First-principles data

1. C8H8I4 in P21/c, ε_[010] = +3%, uniaxial: r²SCAN+D3(BJ) longest I–neighbour distance in the first coordination sphere 2.113 Å
2. Al3 La1 Pd4 in C2/m, -1% (0001) biaxial strain: DFT-r2SCAN density of states N(E) averaged over approximately E_F ± 0.2 eV 0.448 states/eV per atom, strain energy per atom 2.361 meV/atom, average of the two in-plane principal stresses (tension taken as positive) -2.173 GPa
3. FeNi2B in Pnma: PBEsol+DMFT largest paramagnetic-state d-shell local moment at long times 1.803 μ_B, largest instantaneous d-shell magnetic moment 2.327 μ_B
4. C6 N6 Se3 in P21/m: rVV10 d_avg (Se site to first-shell neighbours) 1.912 Å
5. Co2 Ga4 Ni1 Y1 in R-3m: DFT-HSE06 second-order elastic constant C33 160.3 GPa, second-order elastic constant C44 66.61 GPa, VRH Poisson's ratio 0.284, isotropic aggregate V_P 5.147 km s⁻¹, shear sound speed (polycrystalline) 2.828 km s⁻¹, elastic-constant Debye temperature T_D 381.7 K
6. Al2 As5 Ga5 Sb2 in R3m, ε_[0001] = +1.5%, uniaxial: PET-OMAD-S+D3(BJ) (machine-learned potential) atomic volume 23.8 Å^3/atom
7. Cu1 Hf1 Ni1 Sn4 Zr1 in Pmm2: DFT-r2SCAN formation energy -0.30 eV atom⁻¹
8. F6 Mo1 Rb2 in P-3m1, in the Cs2MoF6 lattice: DFT-r2SCAN avg. NN distance r_NN 2.230 Å, mean Rb-site bond distance (CN = 12) 3.173 Å